Simulation summary

[HSE06-D3(BJ)//r2SCAN+rVV10] Si(111), with one Cl on each top Si atom, etch step Cl2(g) → Cl (held as an anion, near the surface but with no covalent bond to it) + Cl (on its neighbour Si and the site's own Si), with the surface's Si-Si (the named bond) parted (the first reaction of Cl2 near the Si-Si back bond of (*Si)2SiCl2; once the site has reacted with 1 Cl2), 1.15 nm² cell (remark: r2SCAN+rVV10 missed its lab check on barriers; an adsorbed atom starts beneath the surface; another bond may react more easily; includes the strain of a crowded layer): activation barrier (from the adsorbed state) = 1.37 eV, transition-state energy (relative to the separated reactants) = 1.17 eV, reverse barrier = 1.06 eV, overall barrier (largest rise from any state to a later one) = 1.37 eV